Calculations on RuO4 adsorbed on a full inhibitor layer of butanoic acid (bound by nPrCOOH + OH* → C4H7O2* + H2O; 3.4 per nm²), less one molecule per cell, on amorphous SiO2 film surface with an areal OH density of 4.1/nm² (1.45 nm² supercell) with transition-state theory on optB88-vdW//r²SCAN+rVV10 (remark: not checked against measurements; one patch of a glass that a learned potential made; the slab has a lower form; with estimated vibrations) yield an Arrhenius activation energy for molecular desorption (250 °C) of 0.46 eV, a log10 of the molecular desorption rate constant in s⁻¹ at 150 °C of 9.9, a log10 of the molecular desorption rate constant in s⁻¹ at 250 °C of 10.9 and a log10 of the molecular desorption rate constant in s⁻¹ at 350 °C of 11.6.